Simulation summary

[SevenNet-l3i5+D3(BJ) (machine-learned potential)] BaAl2PbO6 in R32 (remark: without LO-TO splitting): ω_max(Γ) = 728 cm-1
[GFN1-xTB (tight binding)] C₆GeSi₅ in P3m1, -4.5% (0001) biaxial strain, out-of-plane dimension fixed (remark: without LO-TO splitting): ω_max(Γ) = 859 cm-1
[PET-OMat-S (machine-learned potential)] B₆N₅P in R3 (remark: without LO-TO splitting): ω_max(Γ) = 1092 cm-1
[SevenNet-0 (machine-learned potential)] PtNiAgCu₅ intermetallic in Pmm2 (remark: without LO-TO splitting): ω_max(Γ) = 235 cm-1